Task: estimate the HSE06 ΔSCF on r2SCAN geometries result for an O atom (neighbours Ga at 1.85 Å (which has 4 O), In at 2.07 Å (4 O), In at 2.16 Å (5 O); 2.84 Å from the defect) at an O vacancy (charge +2; the missing O was bonded to 1 In, 1 Ga and 1 Zn; nearest metals Ga at 1.8 Å, Zn at 1.8 Å, In at 2.2 Å, Zn at 2.8 Å and Zn at 3.3 Å) in amorphous InGaZnO₄ with a low mass density of 5.53 g cm⁻³ (remark: not checked against measurements; a learned potential made the glass; without the cell's charged background, about 0.2 eV higher per unit of positive charge).
Answer: core-level O 1s binding-energy shift (relative to its element's mean in the defect-free film) 0.02 eV

Task: estimate the PBEsol ΔSCF on r2SCAN geometries result for Hg on Al's site in alpha-Al2O3 in R-3c (charge -1, atom: O with 3 Al at 1.80 to 1.91 Å, 1 Hg at 2.08 Å and 1 O at 2.32 Å, 2.1 Å from the defect) (remark: such values missed their lab check).
Answer: core-level O 1s binding-energy shift (relative to the perfect crystal) -0.77 eV

Q: What does PBEsol ΔSCF on r2SCAN geometries give for Li on Hf's site in monoclinic HfO2 in P21/c (charge -3, atom: O with 2 Hf at 1.96 to 2.03 Å and 1 Li at 2.01 Å, 2.0 Å from the defect) (remark: such values missed their lab check)?
A: The core-level O 1s binding-energy shift (relative to the same site in the perfect crystal) is -1.32 eV and the core-level O 1s binding-energy shift (relative to the mean over O's sites in the perfect crystal) is -1.56 eV.

Task: estimate the HSE06 ΔSCF on r2SCAN geometries result for an O atom (of a hydroxyl; neighbours Zn at 1.98 Å (which has 4 O), In at 2.16 Å (5 O), Zn at 2.33 Å (4 O); H at 1.014 Å; 1.01 Å from the defect) at an O vacancy holding two H (charge +2; as one H on metal and a hydroxyl; the missing O was bonded to 1 In and 2 Zn; nearest metals Zn at 1.9 Å, In at 2.2 Å, Zn at 2.4 Å, In at 3.1 Å and Zn at 3.6 Å) in non-crystalline In–Ga–Zn oxide with [In]:[Ga]:[Zn] = 2:1:3 (remark: a learned potential made the glass; without the cell's charged background, about 0.2 eV higher per unit of positive charge).
Answer: core-level O 1s binding-energy shift (relative to its element's mean in the defect-free film) 1.17 eV

Q: What does RPBE ΔSCF on r2SCAN+rVV10 geometries give for an O atom (bonded to S, and to Si of the surface; one of 2 alike) of intact adsorbed SO2 on adsorbate-free CoSi₂(111) cut to expose an intact Si-Co-Si sandwich layer (coverage = 0.91/nm2) (remark: not checked against measurements)?
A: The core-level O 1s binding-energy shift (relative to O bonded to S in gaseous SO2, after adding the adsorbate-free surface's work function) is -3.50 eV.

Q: What does r2SCAN ΔSCF give for an Ag atom occupying a Si lattice site (Ag_Si) in quartz (silica) in P3₂21, no. 154 (charge -1, atom: O with 1 Si at 1.60 Å and 1 Ag at 1.97 Å, 2.0 Å from the defect) (remark: such values missed their lab check)?
A: The core-level O 1s binding-energy shift (relative to the perfect crystal) is -2.92 eV, the initial-state part of the O 1s shift (relative to the perfect crystal) is -1.61 eV and the final-state (screening) part of the O 1s shift (relative to the perfect crystal) is -1.31 eV.

Q: What does HSE06 ΔSCF give for an O atom (bonded to 2 Si at 1.61 to 1.64 Å with an angle of 149°; 2.0 Å from the defect's centre; 0.3 Å into the amorphous SiO2 from the interface) at a regular Si-Si bond with added 2 H (charge 0; 1.3 Å into the Si from the interface) in a stack of nitrided SiO₂/Si(001) (remark: atoms' shifts narrowly missed their lab check; one small model of the interface)?
A: The core-level O 1s binding-energy shift (relative to the same atom without the defect) is 0.16 eV.

Q: What does PBEsol ΔSCF on r2SCAN geometries give for an O atom (bonded to 2 Ti at 1.76 to 2.13 Å and 1 Hf at 2.09 Å; 3.1 Å from the defect's centre; 2.0 Å into the monoclinic HfO2(010) from the electrode's outer plane) at Si on Hf's site (3.4 Å into the monoclinic HfO2(010) from the electrode's outer plane) in a stack of stack of HfO₂ (monoclinic, (010) orientation) between TiN(001) electrodes with its oxygen content raised by 7.5 atoms/nm² (remark: atoms' shifts narrowly missed their lab check; one small model of the interface)?
A: The core-level O 1s binding-energy shift (relative to the same atom without the defect) is 0.07 eV, the initial-state part of the O 1s shift (relative to the same atom without the defect) is 0.25 eV and the final-state (screening) part of the O 1s shift (relative to the same atom without the defect) is -0.18 eV.